DFT results

At the PBEsol level, Hf3GeSi2N8 (space group No. 6) shows a density of 6.959 g/cm³, an average nearest-neighbor distance of 1.851 Å, an a of 7.807 Å, a cell length b of 3.210 Å, a c-axis lattice parameter of 8.033 Å and a β (conventional cell) of 113.1 deg.
At the PBEsol level, Mn4N (space group No. 221) (remark: doubtful) shows a density of 7.666 g/cm³, an average nearest-neighbor distance of 2.003 Å, an a of 3.700 Å and a mean first-shell distance at the Mn site of 2.361 Å. In the lab, it shows a density of 6.76 g/cm³ (X-ray) and a = 3.86 Å (ε, face-centered cubic).
According to PBE+D3(BJ), Zn3In2Te6 (space group No. 156) has a density of 5.888 g/cm³, an average nearest-neighbor distance of 2.690 Å, an a of 4.308 Å, a c-axis lattice parameter of 20.90 Å and a mean first-shell distance at the Te site of 2.727 Å.
At the r2SCAN level, RuCo3NiSi10 (space group No. 8) (at 8 gigapascals) shows a density of 5.452 g/cm³ and a volume change of -3.819 %.
According to PBE, VS2 (space group Pnnm) has a density of 3.645 g/cm³, an average nearest-neighbor distance of 2.299 Å, an a of 5.721 Å, a cell length b of 5.744 Å, a c-axis lattice parameter of 3.190 Å and a mean bond length between the S site and its 3 nearest neighbours of 2.332 Å.
At the PBEsol level, In2GaAlSe6 (space group No. 8) shows a density of 5.529 g/cm³, an average nearest-neighbor distance of 2.527 Å, an a of 16.32 Å, a cell length b of 3.928 Å, a c-axis lattice parameter of 7.683 Å and a β (conventional cell) of 102.7 deg.
At the r2SCAN level, TiVSi2 (space group R-3m) shows a density of 4.177 g/cm³, an average nearest-neighbor distance of 2.467 Å, an a of 3.493 Å, a c-axis lattice parameter of 17.49 Å and a mean bond length between the Si site and its 6 nearest neighbours of 2.489 Å.
According to PBEsol, D03 Mn3Ge (remark: doubtful) has a density of 8.647 g/cm³, an average nearest-neighbor distance of 2.456 Å, an a of 5.671 Å and a d_min(Mn–any atom) of 2.456 Å.